{"compound": "lead(II,IV) oxide", "space_group": "#14", "method": "r2SCAN+rVV10", "highest zone-center phonon frequency of the computed cell [cm⁻¹]": 617.2}
{"compound": "In3AlAsP3", "space_group": "#25", "method": "hybrid DFT (HSE06)", "highest zone-center phonon frequency of the computed cell [cm⁻¹]": 406.4, "In3AlP4–In3AlAs4 mixing energy (Pmm2 endmembers as reference) [meV atom⁻¹]": 4.047}